Calculated properties

- Ag$_{2}$GaInSe$_{4}$ in I$\bar{4}$: r2SCAN+rVV10 volume 26 Å³ per atom
- chalcopyrite copper gallium ditelluride in I$\bar{4}$2d: r2SCAN volume 27 Å³ per atom
- LaYO2 in R-3m: PBEsol volume 20 Å³ per atom
- Fe5Al3B2 in P4/mbm: r2SCAN volume 11 Å³ per atom
- B$_{16}$ReZr$_{7}$ in P6/mmm: r2SCAN volume 10 Å³ per atom
- BeMo2N4 in P63/mmc: r2SCAN volume 10 Å³ per atom
- C$_{4}$CaN$_{4}$Pt in I4/m: r2SCAN+rVV10 volume 18 Å³ per atom
- Mo$_{2}$O$_{11}$Sb$_{2}$ in P$\bar{1}$: r2SCAN volume 12 Å³ per atom
- BaGeORu in P4/nmm: r2SCAN+rVV10 volume 19 Å³ per atom
- IrMoPt$_{14}$S$_{16}$ in Cm: r2SCAN volume 17 Å³ per atom
- BaHfO$_{6}$W$_{2}$ in Amm2: r2SCAN volume 15 Å³ per atom
- Ca$_{15}$Ge$_{8}$O$_{32}$Si in P1: r2SCAN volume 14 Å³ per atom